Computed values

Crystal	Case	Functional	Remark	Bader charge on the reacting Ga in the TS [e]	Bader charge on the reacting N in the TS [e]	Bader charge on the reacting F in the TS [e]	Bader charge on the reacting H in the TS [e]
GaN(10-10), with one NH2 on each top Ga and one H on each top N	etch step *Ga + *NH2 + HF(g) → *Ga-F + NH3(g) (HF turning NH2 into NH3), 0.99 nm² cell	r2SCAN+rVV10	the saddle covers only a later part of the step; charges from the smooth valence density	1.70	-1.38	-0.83	0.53